Simulation summary

Task: estimate the rev-vdW-DF2 result for CHC on Si-terminated MnP-type RhSi(011), axes b < a < c.
Answer: shortest bond from adsorbate C to surface Si 1.78 Å, shortest bond from adsorbate C to surface Rh 2.14 Å, C-C bond length within the adsorbate 1.40 Å and C-H bond length within the adsorbate 1.09 Å

Task: estimate the rev-vdW-DF2 result for CHCHCC adsorbed on Co/Si-terminated CoSi2(110).
Answer: shortest bond from adsorbate C to surface Si 1.87 Å, shortest bond from adsorbate C to surface Co 1.91 Å, longest C-C bond length within the adsorbate 1.47 Å and longest C-H bond length within the adsorbate 1.10 Å

Q: What does rev-vdW-DF2 give for C adatom on Si-terminated Mo5Si3(110)?
A: The shortest bond from adsorbate C to surface Si is 1.89 Å and the shortest bond from adsorbate C to surface Mo is 1.98 Å.

Task: estimate the rev-vdW-DF2 result for CHC on the Si-terminated PtSi(011) surface (axes b < a < c).
Answer: shortest bond from adsorbate C to surface Si 1.81 Å, C-C bond length within the adsorbate 1.22 Å and C-H bond length within the adsorbate 1.07 Å

Task: estimate the rev-vdW-DF2 result for adsorbed SiCH2CHCH2 on Ni/Si-terminated NiSi(111) (remark: a pose that displaces a surface atom is lower).
Answer: shortest bond from adsorbate C to surface Si 1.94 Å, shortest bond from adsorbate Si to surface Si 2.33 Å, shortest bond from adsorbate Si to surface Ni 2.37 Å, C-H bond length within the adsorbate 1.10 Å, longest C-C bond length within the adsorbate 1.55 Å and C-Si bond length within the adsorbate 1.90 Å

Q: What does rev-vdW-DF2 give for CH2OH adsorbed on Si-terminated Mo3Si(110)?
A: The shortest bond from adsorbate C to surface Si is 1.94 Å, the shortest bond from adsorbate O to surface Mo is 2.34 Å, the C-H bond length within the adsorbate is 1.10 Å, the C-O bond length within the adsorbate is 1.47 Å and the O-H bond length within the adsorbate is 0.98 Å.

Task: estimate the rev-vdW-DF2 result for CCHCHCC on (010)-oriented ScSi with a mixed Sc/Si terminating layer (crystal axes chosen so that c < a < b).
Answer: shortest bond from adsorbate C to surface Si 1.91 Å, shortest bond from adsorbate C to surface Sc 2.21 Å, longest C-C bond length within the adsorbate 1.44 Å and C-H bond length within the adsorbate 1.10 Å

Task: estimate the rev-vdW-DF2 result for CCCCC on tetragonal WSi2(112) with Si termination (remark: the surface itself rearranges).
Answer: shortest bond from adsorbate C to surface Si 1.83 Å, shortest bond from adsorbate C to surface W 2.26 Å and longest C-C bond length within the adsorbate 1.46 Å

Task: estimate the rev-vdW-DF2 result for CH3C on the Ru/Si-terminated CsCl-type RuSi(110) surface.
Answer: shortest bond from adsorbate C to surface Si 1.84 Å, shortest bond from adsorbate C to surface Ru 2.09 Å, C-C bond length within the adsorbate 1.50 Å and C-H bond length within the adsorbate 1.10 Å

Q: What does rev-vdW-DF2 give for adsorbed C2H5 on Co/Si-terminated CoSi(100)?
A: The shortest bond from adsorbate C to surface Si is 1.95 Å, the shortest bond from adsorbate H to surface Co is 1.81 Å, the longest C-H bond length within the adsorbate is 1.16 Å and the C-C bond length within the adsorbate is 1.53 Å.

Q: What does rev-vdW-DF2 give for CH3NCH2 adsorbed on Si-terminated ZrSi2(021) (axes c < a < b)?
A: The shortest bond from adsorbate C to surface Si is 1.95 Å, the shortest bond from adsorbate N to surface Si is 1.90 Å, the shortest bond from adsorbate N to surface Zr is 2.42 Å, the longest C-H bond length within the adsorbate is 1.11 Å and the longest C-N bond length within the adsorbate is 1.49 Å.

Task: estimate the rev-vdW-DF2 result for CH3CH on tetragonal MoSi2(112) with Si termination.
Answer: shortest bond from adsorbate C to surface Si 1.91 Å, C-H bond length within the adsorbate 1.10 Å and C-C bond length within the adsorbate 1.52 Å

Q: What does rev-vdW-DF2 give for the COH–TiSi2(131) adsorption system (Strukturbericht C54 substrate, Si/Ti termination, Miller indices in the a < b < c setting)?
A: The shortest bond from adsorbate C to surface Si is 1.84 Å, the shortest bond from adsorbate C to surface Ti is 2.02 Å, the shortest bond from adsorbate O to surface Ti is 2.18 Å, the C-O bond length within the adsorbate is 1.43 Å and the O-H bond length within the adsorbate is 0.98 Å.

Task: estimate the rev-vdW-DF2 result for SiCl3CH2CHCH2 adsorbed on the Si-terminated NiSi2(111) surface.
Answer: shortest bond from adsorbate C to surface Si 1.95 Å, longest C-C bond length within the adsorbate 1.58 Å, C-Si bond length within the adsorbate 1.88 Å and Si-Cl bond length within the adsorbate 2.06 Å

Task: estimate the rev-vdW-DF2 result for CH3CH2CH2CH adsorbed on the Si-terminated NbSi2(10-12) surface.
Answer: shortest bond from adsorbate C to surface Si 1.92 Å, shortest bond from adsorbate C to surface Nb 2.59 Å, shortest bond from adsorbate H to surface Nb 2.21 Å and longest C-C bond length within the adsorbate 1.56 Å

Q: What does rev-vdW-DF2 give for CH3NCH adsorbed on Si-terminated TaSi2(10-12)?
A: The shortest bond from adsorbate C to surface Si is 1.92 Å, the shortest bond from adsorbate C to surface Ta is 2.31 Å, the shortest bond from adsorbate N to surface Si is 1.86 Å, the shortest bond from adsorbate N to surface Ta is 2.31 Å, the C-H bond length within the adsorbate is 1.10 Å and the longest C-N bond length within the adsorbate is 1.50 Å.

Q: What does rev-vdW-DF2 give for cyclo[CH(SiI3)CHCHCHCH] adsorbed on Si-terminated IrSi(011) (axes b < a < c)?
A: The shortest bond from adsorbate C to surface Si is 1.92 Å, the shortest bond from adsorbate C to surface Ir is 2.36 Å, the longest I-Si bond length within the adsorbate is 2.47 Å, the Si-C bond length within the adsorbate is 1.88 Å and the longest C-C bond length within the adsorbate is 1.56 Å.

Q: What does rev-vdW-DF2 give for surface-bound C2 on (210)-oriented TiSi (silicon termination, axial lengths b < c < a)?
A: The shortest bond from adsorbate C to surface Si is 2.01 Å, the shortest bond from adsorbate C to surface Ti is 2.05 Å and the C-C bond length within the adsorbate is 1.33 Å.